First-principles data

harmonic transition-state theory on r2SCAN+rVV10//rev-vdW-DF2 gives the reaction AlH(N(CH3)2)* → Al(N(CH3)2)* + H* on Al/Ir-terminated IrAl(110) (remark: the same calculation in rev-vdW-DF2 missed its lab check on barriers) a log10 of the backward rate constant in site⁻¹ s⁻¹ at 300 °C and unit coverages of 11.0.
harmonic transition-state theory on r2SCAN+rVV10//rev-vdW-DF2 gives Ru(C2H5)(CO)* dissociation into Ru(C2H5)* and CO* on Ru(0001) (remark: the same calculation in rev-vdW-DF2 missed its lab check on barriers) a log₁₀ of the forward rate constant kf (s⁻¹) at 200 °C of 9.9, a log₁₀ of the forward rate constant kf (s⁻¹) at 300 °C of 10.5, a log₁₀ of the forward rate constant kf (s⁻¹) at 400 °C of 10.9 and a log10 of the backward rate constant in site⁻¹ s⁻¹ at 300 °C and unit coverages of 9.1.
ωB97X-D3(BJ) gives the MoF6 + AlH3 → MoHF5 + AlH2F TS (ligand exchange, gas phase) (S = 0 pathway, step 1 of 2) a Mo–F distance (bond broken in the reaction) of 1.92 Å, a Mo-F MBO (bond broken on reaction) of 0.60, an Al–H distance (bond broken in the reaction) of 1.60 Å, an Al-H MBO (bond broken on reaction) of 0.86, a r(Mo–H) for the bond made in the reaction of 3.01 Å and a MBO(Mo–H) for the bond formed during the reaction of 0.11.
ωB97M-V//r2SCAN+rVV10 with a CCSD(T) cluster correction gives the reaction Cl* + H* → HCl(g) (recombinative desorption) with one atom from each of two neighbouring top atoms that aren't dimerised (SiH-Cl and SiH-H) on otherwise H-terminated Si(001)-2×1 with +1.5% in-plane strain (periodic surface cell, 2.44 nm²) (remark: r2SCAN+rVV10 missed its lab check on barriers; a lower path may exist) a forward reaction barrier, Ea,fwd of 2.41 eV and an activation energy of the reverse reaction starting from the adsorbed products of 1.58 eV.
r²SCAN predicts that a Ga atom (bonded to 4 O; 3.09 Å from the defect) at interstitial H (charge -1; as a hydroxyl; nearest metals Zn at 2.5 Å, In at 2.7 Å, Ga at 2.9 Å, In at 3.0 Å and In at 3.0 Å) in amorphous InGaZnO4 generated with a cooling rate of 270 K/ps (remark: not checked against measurements; a learned potential made the glass; it may ionize in a larger cell; metals trap two of the electrons, and in HSE06 such forms are almost never as stable as charge +1; without the cell's charged background, about 0.2 eV higher per unit of positive charge; with the core hole its sign may differ) has a ΔEB(Ga 1s, initial state) with respect to the pristine-film Ga average of 0.28 eV and a defect-induced initial-state shift in the Ga 1s binding energy of the same atom of 0.08 eV.
r2SCAN+rVV10 gives a cluster of 5 W atoms on the bare TaC(100) surface (most stable 3D or vertical isomer) (remark: the program warned about an electronic state) a min. d(W–W), intracluster of 2.53 Å, a d_min(C_surf) of 2.03 Å, a total Bader charge of the cluster of 0.72 e, a net spin magnetization of the cluster by Hirshfeld partitioning of 0.0 μB and an adhesion energy relative to the free cluster frozen in its supported geometry (positive = bound) of 14.81 eV.
r2SCAN+rVV10 gives a Hf atom (in C6H18HfN3; bonded to 3 N, and to N of the surface) of the adsorbed product of the step Hf(NMe2)4 → Hf(NMe2)3* + NMe2* on pristine TiN (100) facet (θ = 0.86 nm⁻²) (remark: the program warned about the relaxation's electronic state; the product may have lower forms) a length of the shortest hafnium–nitrogen bond of 2.03 Å, a longest Hf–N bond length of 2.12 Å, an interatomic distance of the Hf-N bond (adsorbate to substrate) of 2.06 Å and a height along the surface normal, measured from the adsorbate-free slab's topmost heavy atom of 2.2 Å.
ωB97M-V//ωB97X-D3(BJ) gives the gas-phase dissociation Rh(iPr-amd) → Rh + iPr-amd (iPr-amd: N,N'-diisopropylacetamidinato) (remark: not checked against measurements; a ground state's spin is unsure; spin-contaminated; an atom's spin-orbit lowering may be too small) a 0 K bond dissociation energy of 3.15 eV.
transition-state theory on r2SCAN+rVV10 predicts that the reaction [C4H10O2Si]H* + MoCl5 → [C4H10O2Si]MoCl4* + HCl at a full inhibitor layer of butyltrihydroxysilane (bound by Si(nBu)(OH)3 + H* → SiC4H11O2* + H2O; 2.8 per nm²) on amorphous SiO2 surface with an OH density of 4.1 nm⁻² (10 Pa gas pressure, 1.45 nm² cell) (remark: not checked against measurements; one patch of a glass that a learned potential made; the separated products may be too high; the slab has a lower form; with estimated vibrations) has an Ea for desorption of the gaseous product (Arrhenius, 400 °C) of 0.22 eV, a log10 of the product desorption prefactor in s⁻¹ (400 °C) of 14.3 and a lg(k_des/s⁻¹) for gaseous product desorption, T = 400 °C of 12.7.
r²SCAN gives substitutional selenium on the oxygen site (Se_O) in monoclinic HfO2 (space group P21/c, No. 14) (charge +2, on the O site with 3 Hf at 2.04 to 2.14 Å, atom: Se with 2 O at 1.92 to 2.34 Å and 8 Hf at 2.53 to 3.47 Å, part of the defect) a ground-state partial charge on selenium from Bader analysis of -0.10 e.
LC-ωPBE-D3(BJ)/SMD//B3LYP-D4 predicts that the aqueous cleavage of the Si-O bond of Si(OH)3-OGa(OH)2(H2O) (a cluster model of a silicate of Ga) by OH⁻ (3 further explicit waters, etchant at 1 mol/L, associative path) (remark: this method missed its lab check; the metal has fewer neighbors than in many solids, so may react far more easily than its film; the metal may hold too few waters; forms with a further bridge, which can be much lower, were left out) has an activation free energy at 25 °C (largest rise from the reactants or any earlier minimum) of 99.2 kJ/mol and a per-bond log10 TST rate (rate in s⁻¹) for 1 M etchant at T = 25 °C of -4.6.
r2SCAN+rVV10 predicts that layered hexagonal (held flat) Al0.83Sc0.17N with compensating vacancies on 4.17% of the cation sites and compensating vacancies on 4.17% of the N sites (stress-free, one quasi-random Al38Sc8N46 cell) has a cell volume per cation of 20.69 Å^3 and a c/a ratio of 1.255.
r2SCAN-D4//ωB97X-D3(BJ) predicts that the electron-impact fragmentation of SnH3I gas into the cation SnH3⁺ and the atomic anion I⁻ (remark: not checked against measurements) has a minimum energy thermochemically required for the reaction at 0 K of 7.46 eV.
r2SCAN + T-matrix and Boltzmann transport predicts that substitutional erbium on the gallium site (Er_Ga) in β-Ga2O3 (space group C2/m, No. 12) (neutral defects on octahedrally coordinated Ga sites at 1×10²⁰ cm⁻³, orientation-averaged) (remark: this method missed its lab check) has a κL (300 K, defect mass perturbation only) of 16.3 W m-1 K-1 and a lattice thermal conductivity at 300 K with defect scattering from force-constant changes only of 16.1 W m-1 K-1.
LAK predicts that an interstitial O defect in a metal/orthorhombic Hf0.5Zr0.5O2/metal sandwich with W(001) as both electrodes (1.6 Å from the outermost electrode layer at interface 2, areal density 7.5×10¹³ cm⁻²) (remark: one site in one model; only its sign was checked against measurements) has a Δφbn (positive if EWF rises) of 0.00 eV.
HSE06 predicts that W migration by the interstitial mechanism in 4H-SiC (space group P63mc) (path: the lowest for long-range travel within one plane, charge 0) (remark: not checked against measurements) has a diffusion energy barrier of 3.22 eV.
GGA-PBEsol predicts that rutile TiO2 with 2 Y for Ti and 1 O vacancy in 8 formula units (lowest arrangement found, (110) film clamped to the lattice of SnO2, space group Imm2, the ideal rutile cell's axes a ≤ b) (remark: the same calculation in r2SCAN+rVV10 missed its lab check; for one orientation of the dopants; r2SCAN+rVV10 missed a lab check of how strain shifts anatase's soft mode; undoped rutile TiO2 comes out much too soft) has a soft phonon frequency for polarization along a of 85 cm⁻¹, a soft-mode frequency along the b axis of 85 cm⁻¹, a frequency of the soft mode polarized along c of 80 cm⁻¹, a relative weight of the soft mode in the phonon part of the permittivity (E ∥ a) of 0.10, a relative contribution of the soft mode to the lattice dielectric constant along b of 0.10 and a soft-mode fraction of the ionic dielectric constant along c of 0.44.
rev-vdW-DF2//r2SCAN+rVV10 predicts that the reaction F(g) → F(surface) on initially clean W(110) after adsorption of 28.3 F atoms per nm² (0.85 nm^2 surface supercell) (remark: r2SCAN+rVV10 missed its lab check; a rebuilt layer, which a real surface needn't reach) has an average reaction energy from zero to this coverage of -4.69 eV.
r²SCAN gives oxygen vacancy (V_O) close to the interface between amorphous Al2O3 and amorphous In3GaZn2O8 (1.4 Å into the amorphous Al2O3 from interface 2, total charge +1, reaction: H in the O vacancy → the vacancy + H on a nearby anion) (remark: one path at one site in one model; the products have a lower arrangement; only H's modes are counted; not checked against measurements) a ΔZPE of the forward barrier for H of -0.043 eV, a zero-point energy correction to the forward activation energy, with deuterium of -0.030 eV, a zero-point shift of the backward barrier, protium of -0.145 eV, a ΔE_ZPE,rev (D) of -0.103 eV, a zero-point energy correction to the reaction energy, with hydrogen of 0.102 eV and a zero-point energy correction to the reaction energy, with deuterium of 0.072 eV.
r2SCAN-D4//ωB97X-D3(BJ) gives gaseous InF2(NH2) (name: amidodifluoroindium) (remark: not checked against measurements) a vertical IE of 10.49 eV, an adiabatic IP of 9.61 eV, an electron affinity at the fixed neutral geometry of 0.73 eV, an EA (adiabatic) of 1.75 eV and an anion VDE of 2.87 eV.
rev-vdW-DF2 predicts that solid Ru(C5H4Me)(CO)2Cl (molecular solid, space group: P21/c, formula units per primitive cell: 4) (remark: this method missed its lab check on differences between like compounds; this functional's sublimation energies depend on the pseudopotentials) has an electronic sublimation energy (no vibrational corrections) of 103.3 kJ/mol, a solid-to-gas enthalpy change at 298 K of 98.0 kJ/mol, a static sublimation energy without molecular relaxation of 104.6 kJ/mol and a negative of the intramolecular strain energy in the crystal of -1.4 kJ/mol.
transition-state theory on optB88-vdW//r2SCAN+rVV10 predicts that the reaction SiH3(NiPr2) → SiH2(NiPr2)* + H* (SiH3(NiPr2) = (diisopropylamino)silane) at a full inhibitor layer of aniline (bound by aniline → C6H6N* + ½ H2; 5.4 per nm²), less one molecule per cell, on Cu(111) (clean surface) (10 Pa gas pressure, 1.48 nm² cell) (remark: not checked against measurements; from a constrained structure, not a true saddle; with estimated vibrations) has a log10 of the first-order rate constant for reaction of the adsorbed species, in s⁻¹, at 250 °C of -10.0.
PBEsol (partly with r2SCAN force constants) + T-matrix and Boltzmann transport predicts that substitutional silver on the gallium site (Ag_Ga) in cubic GaAs (charge state -2, free-carrier scattering neglected, defect concentration 1 × 10²⁰ cm⁻³) (remark: the same calculation in r2SCAN missed its lab check on dopants that give free carriers; the defect's scattering is probably a little low) has an average inverse phonon lifetime due to defects at 0.5 THz of 0.046 ns⁻¹, an average inverse phonon lifetime due to defects at 1 THz of 1.8 ns⁻¹, an average inverse phonon lifetime due to defects at 1.5 THz of 130 ns⁻¹, an average inverse phonon lifetime due to defects at 2 THz of 55 ns⁻¹, an average inverse phonon lifetime due to defects at 3 THz of 55 ns⁻¹ and an average inverse phonon lifetime due to defects at 4 THz of 7.3 ns⁻¹.
rev-vdW-DF2//r2SCAN+rVV10 predicts that the reaction PH3(g) → PH2* + H* (dissociative adsorption) at the two atoms of one dimer (bare Ge and bare Ge) on clean Si0.5Ge0.5(001)-2×1, strained to the lattice of Si (−2.0%) (2.36 nm² cell) (remark: not checked against measurements; one random arrangement of the alloy) has a reaction energy from separated reactants to product of -1.20 eV.
HSE06 (partly with r2SCAN force constants) + T-matrix and Boltzmann transport predicts that substitutional boron on the beryllium site (B_Be) in wurtzite BeO (space group P63mc, No. 186) (q = +1, w/o free-carrier scattering, directional avg.) (remark: the same calculation in r2SCAN missed its lab check on dopants that give free carriers; the defect's scattering is probably a little low) has a lattice thermal conductivity κL (300 K, 1e17 defects/cm³) of 382 W m-1 K-1, a phonon thermal conductivity at 300 K and a defect density of 1 × 10¹⁸ cm⁻³ of 380 W m-1 K-1, a lattice thermal conductivity at 300 K for a defect concentration of 1 × 10¹⁹ cm⁻³ of 363 W m-1 K-1, a κL at 300 K with 1 × 10²⁰ defects/cm³ of 275 W m-1 K-1 and a lattice thermal conductivity at 300 K for a defect concentration of 1 × 10²¹ cm⁻³ of 149 W m-1 K-1.
HSE06 gives substitutional chromium on the titanium site (Cr_Ti) in cubic SrTiO3 (remark: less sure for a partly filled d or f shell; the host's gap is unsure; this method missed its lab check) a (+1/+2) level relative to the valence band maximum of 0.48 eV, a (+1/+2) level's depth below the conduction band minimum of 2.85 eV, a (0/+1) level relative to the valence band maximum of 0.85 eV, a (0/+1) level's depth below the conduction band minimum of 2.48 eV, a (-1/0) level relative to the valence band maximum of 1.19 eV and a (-1/0) level's depth below the conduction band minimum of 2.15 eV.
r2SCAN with HSE06 band edges predicts that substitutional rhodium on the gallium site (Rh_Ga) in hexagonal GaN (remark: such peaks were too low in GaN) has an Eem (radiative h⁺ capture, initial charge 0) of 1.16 eV.
rev-vdW-DF2 on r2SCAN+rVV10 geometries predicts that one Y atom on free-standing monolayer 1H-MoTe2 with two Te vacancies, one in each face and as close as they can be (remark: the same calculation in r2SCAN+rVV10 missed its lab check) has a binding energy at the most stable site, relative to the free atom (positive = bound) of 4.80 eV, an energy of the transition state for crossing the sheet, with the free atom as zero of -3.89 eV, an energy of the lowest-energy site referenced to the adatom on the pristine sheet of -2.92 eV and a transition-state energy for passing through the sheet, relative to an adatom on the pristine sheet of -2.01 eV.
PBEsol + Landauer transport gives S on the Al site at the Σ3 (111)[1-10] symmetric tilt grain boundary of CsCl-type RuAl (1.62 solutes per nm² of boundary) (remark: the same calculation in r2SCAN missed its lab check on pure metals' clean boundaries; may not be converged) an added area-specific resistance vs. the undoped boundary of -0.13 fΩ m², an area-normalized resistance of 1.37 fΩ m², a mean electron reflectivity of 65.4 % and a G/A (Landauer) of 0.4784 ×10¹⁵ S/m².
CCSD(T)//ωB97X-D3(BJ) gives the gas-phase dissociative electron attachment e⁻ + InCl2(NMe2) → InCl(NMe2) + Cl⁻ (remark: not checked against measurements) a minimum energy thermochemically required for the reaction at 0 K of 0.23 eV.
r²SCAN predicts that interstitial H in amorphous Ga-Zn oxide (Ga:Zn = 1:1) (charge +1, as a hydroxyl whose O is bonded to Ga at 1.88 Å, Zn at 2.02 Å, with the next O 1.69 Å from H) (remark: a learned potential made the glass; this method's wavenumbers just missed their lab check) has a harmonic wavenumber of the O–H stretching mode of 3132 cm⁻¹, an O–H bond length of 0.994 Å and a H Bader charge of 0.60 e.
B2GP-PLYP-D3(BJ)//ωB97X-D3(BJ) predicts that the gas-phase dissociative ionization e⁻ + ReF → Re⁺ + F + 2 e⁻ (remark: not checked against measurements; includes a large, rough spin-orbit shift; a ground state's spin is unsure) has a minimum energy thermochemically required for the reaction at 0 K of 12.26 eV.